PBEsol ΔSCF on r2SCAN+rVV10 geometries run on bare (010) β-Ga₂O₃, O atom (bonded to C, and to 2 Ga of the surface) of intact adsorbed HCOOH, at a coverage of 0.73/nm² (remark: not checked against measurements; the surface is metastable, as it has a lower form; at best metastable, as a reacted form is lower; a bond of the surface opens) finished: O 1s BE shift (reference: O attached to C in HCOOH vapor) = -1.44 eV